Crystal; Symmetry; System; Method; Remark; Substitution energy [eV]
L10 MnAl; -; antimony dopant on a manganese site (Sb_{Mn}), substitution level 1/16; TM; doubtful: it includes the strain energy of another functional's geometry; 2.1
cubic V3Co; Pm-3n; arsenic dopant on a cobalt site (As_{Co}), substitution level 1/8; r2SCAN meta-GGA; -; -0.9
orthorhombic Y3SbO7; Cmcm; bismuth dopant on an antimony site (Bi_{Sb}), substitution level 1/4; vdW-DF3-opt1; doubtful: it includes the strain energy of another functional's geometry; 2.7
defect chalcopyrite CdAl2S4; -; germanium dopant on an aluminum site (Ge_{Al}) (site 2 of 2), substitution level 1/10; SCAN; doubtful: it includes the strain energy of another functional's geometry; 3.4
cubic Sr4CaB3N6; Im-3m; carbon dopant on a nitrogen site (C_{N}), substitution level 1/12; vdW-DF-cx; doubtful: it includes the strain energy of another functional's geometry; 1.9
triclinic TaMoS3Se; P1; tungsten dopant on a molybdenum site (W_{Mo}) (next to 3 S and 3 Se), substitution level 1/4; rVV10; -; 0.3
trigonal ordered Ga3.5Al0.5N3As; P3m1; zinc dopant on a gallium site (Zn_{Ga}) (site 4 of 7), substitution level 1/21; HSE06 hybrid DFT; -; -0.6
monoclinic Ba4SiCl4; C2/m; cesium dopant on a barium site (Cs_{Ba}) (next to 4 Cl and 2 Si), substitution level 1/12; HSE06 hybrid DFT; doubtful: it includes the strain energy of another functional's geometry; 1.4
Pd2AuCu3; P4/mmm; Zn substituting for Pd, 1 in 8; SevenNet-l3i5 (machine-learned potential); -; -0.3
rhombohedral MnBi2GeS6; R3; magnesium dopant on a bismuth site (Mg_{Bi}) (site 1 of 2), substitution level 1/6; r2SCAN meta-GGA; "not the ground state; doubtful: the run may have ended in a false, metastable or unconverged electronic or spin state"; -2.0
C15 TiCo2; Fd-3m; tantalum dopant on a cobalt site (Ta_{Co}), substitution level 1/16; r2SCAN meta-GGA; -; 0.4
SrCu2O3; Cmmm; Hf substituting for Cu, 1 in 12; DFT (PBEsol); doubtful: two programs disagree under PBEsol; -6.0
Nb6Mo5Al; C2/m; Sc substituting for Nb (next to 2 Al, 6 Mo and 6 Nb), 1 in 12; r2SCAN meta-GGA; -; 0.6
monoclinic ordered Cd0.5Zn0.5O; P2; gallium dopant on a cadmium site (Ga_{Cd}) (site 2 of 2), substitution level 1/6; LAK; doubtful: it includes the strain energy of another functional's geometry; -1.1
B1 YN; -; iridium dopant on an yttrium site (Ir_{Y}), substitution level 1/16; r2SCAN+rVV10; -; 5.9
tetragonal MgZnGaAl2; I4mm; indium dopant on a magnesium site (In_{Mg}), substitution level 1/5; DFT (PBEsol); -; 0.5
Ta2Si; I4/mcm; Ag substituting for Ta, 1 in 16; HSE06 hybrid DFT; -; 2.5
AlCl3; -; zinc dopant on an aluminum site (Zn_{Al}) in a sheet, substitution level 1/8; DFT-LDA; doubtful: it includes the strain energy of another functional's geometry; 4.0
tetragonal LaPdIn4Ga2; P4/mmm; cadmium dopant on an indium site (Cd_{In}), substitution level 1/16; SG4; -; 0.0
ScAg2GaS4; I-4; Zn substituting for Ga, 1 in 5; r2SCAN meta-GGA; -; 1.2
cubic Hf6In2S; Fm-3m; tin dopant on an indium site (Sn_{In}), substitution level 1/8; BLYP; doubtful: it includes the strain energy of another functional's geometry; 0.2
rhombohedral Sb2Se2Te; R3m; chlorine dopant on a selenium site (Cl_{Se}) (6-fold site), substitution level 1/14; rVV10; -; -0.6
monoclinic LaAuOS; P21; nitrogen dopant on an oxygen site (N_{O}) (site 2 of 2), substitution level 1/8; DFT (PBEsol); -; 5.0
tetragonal Ti8MnCu3; P4/mmm; nickel dopant on a copper site (Ni_{Cu}) (site 1 of 2), substitution level 1/12; r2SCAN meta-GGA; -; -0.4
orthorhombic In3AsSSe2; Pmn21; silicon dopant on an arsenic site (Si_{As}), substitution level 1/4; r2SCAN+SOC; doubtful: it includes the strain energy of another functional's geometry; 1.7
trigonal Ca2MgCu2; P-3m1; aluminum dopant on a magnesium site (Al_{Mg}), substitution level 1/6; r2SCAN+rVV10; -; -0.8
triclinic ordered La3SnTe1.5S0.5; P-1; potassium dopant on a lanthanum site (K_{La}) (next to 2 S, 1 Sn and 3 Te), substitution level 1/18; r2SCAN meta-GGA; -; 1.0
monoclinic Sr3Al2Sn4; C2/m; indium dopant on an aluminum site (In_{Al}), substitution level 1/6; WC; doubtful: it includes the strain energy of another functional's geometry; 0.0
CaO; -; tin dopant on a calcium site (Sn_{Ca}), substitution level 1/16; SevenNet-0 (machine-learned potential); -; 4.5
orthorhombic Ba2Pt4Ga3Sb; C222; yttrium dopant on a barium site (Y_{Ba}), substitution level 1/6; HSE06 hybrid DFT; -; -0.4
chalcopyrite CuBSe2; I-42d; phosphorus dopant on a copper site (P_{Cu}), substitution level 1/8; vdW-DF3-opt2; doubtful: it includes the strain energy of another functional's geometry; 2.9
tetragonal Ga2SiTe; I-42d; arsenic dopant on a silicon site (As_{Si}), substitution level 1/8; HSE06 hybrid DFT; doubtful: it includes the strain energy of another functional's geometry; 0.1